Calculated properties

Within rev-vdW-DF2, the band of the symmetric Si-Cl stretch of Cl bonded to Si (mixed with the motion of the slab's own bonds; skeletal bend at Si bonded to three Cl and O; one mode per cell) at the reacting site after the step O-H* + Si(nPr)Cl3 → O-SiCl3* + C3H8 on SiO₂(101) (α-cristobalite, 4.9 single silanols/nm²) (cell area 1.6 nm²) (remark: not checked against measurements; the product may have lower forms; less sure, as it couples to atoms that were held) is found to have an out-of-plane IR intensity per cell of 29 km/mol.

The band of the rock of CH3 bonded to C (mixed with the rock of CH3 bonded to N; rock of CH2 bonded to C and N; the highest in wavenumber of 4 such; 2 modes per cell) at the reacting site after the step Hf(NEtMe)4 → Hf(NEtMe)3* + NEtMe* on bare β-Si3N4(0001) (1.5 nm² cell) was studied in DFT (PBEsol) (remark: not checked against measurements; the product may have lower forms; rough, from few k-points), where its in-plane IR intensity per cell (x + y) equals 130 km/mol.

Within DFT (PBEsol), the band of the scissor of SiH2 bonded to two Si (one mode per cell) at the reacting site before the step H* + H* → H2(g) (with both atoms from the first of two neighbouring top atoms that aren't dimerised (SiH-H and GeH-H); each site atom also has an outer H) on Si(001)-(2×1) surface covered with adsorbed hydrogen (cell area 2.4 nm²) (remark: not checked against measurements; rough, from few k-points) is found to have an in-plane IR intensity per cell (x + y) of 7.5 km/mol.